First-principles data

Calculations on the Mn_In defect in IGZO (space group R3m) (ordered structure, charge state +1, 3 unpaired electrons) with DFT-r2SCAN yield a distance from Mn to O (the 3 nearest O) of 1.96 Å, a stretching force constant between Mn and O (the 3 nearest O) of 4.0 eV/Å², a distance from Mn to O (the 4th to 6th nearest O) of 1.97 Å and a stretching force constant between Mn and O (the 4th to 6th nearest O) of 3.3 eV/Å².